Simulation summary

rhombohedral ordered Sr0.5Ba0.5Br (R-3m, No. 166)
functional: r2SCAN meta-GGA
formation energy per atom: -1.79 eV per atom

tetragonal Ba2NbS2Se2 (I4/mmm, No. 139)
functional: TPSS
formation energy per atom: -1.71 eV per atom

TiPd3Si8 (Pm-3m)
functional: MS-B86bl
formation energy per atom: -0.09 eV per atom

triclinic InB4PSb2As2 (P1, No. 1)
functional: PET-OMAD-S (machine-learned potential)
formation energy per atom: 0.20 eV per atom

tetragonal ordered In0.5Al0.5S (I4/mcm, No. 140)
functional: HSE06 hybrid DFT
formation energy per atom: -0.95 eV per atom

orthorhombic K2Li2ZrTe4 (C222, No. 21)
functional: r²SCAN+D3(BJ)-ATM
formation energy per atom: -1.19 eV per atom

orthorhombic Mg4HgSeTe4 (Imm2, No. 44)
functional: DFT (PBEsol)
formation energy per atom: -0.72 eV per atom

Tl2CdSnTe4 (I-42m)
functional: DFT (PBEsol)
formation energy per atom: -0.10 eV per atom

cubic TiNbRu2 (Fm-3m, No. 225)
functional: optB88-vdW
remark: doubtful: it includes the strain energy of another functional's geometry
formation energy per atom: -0.46 eV per atom

tetragonal Ti2AuAg3 (P4mm, No. 99)
functional: mBEEF
remark: doubtful: it includes the strain energy of another functional's geometry
formation energy per atom: -0.17 eV per atom

Zr3Sn (Pmmn)
functional: TM
remark: doubtful: it includes the strain energy of another functional's geometry
formation energy per atom: -0.46 eV per atom

rhombohedral Mg4SnS4Te (R3m, No. 160)
functional: PET-OMat-S (machine-learned potential)
formation energy per atom: -1.08 eV per atom

tetragonal MgPt6Si (P4/mmm, No. 123)
functional: OFR2
formation energy per atom: -0.48 eV per atom

VTi3Si2Ge2 (Pm)
functional: DFT (PBEsol)
formation energy per atom: -0.63 eV per atom

trigonal CsBaGaCl6 (P312, No. 149)
functional: r²SCAN+SOC
formation energy per atom: -2.02 eV per atom

tetragonal ScV3Ru4 (P4/mmm, No. 123)
functional: MACE-MPA-0 (machine-learned potential)
formation energy per atom: -0.36 eV per atom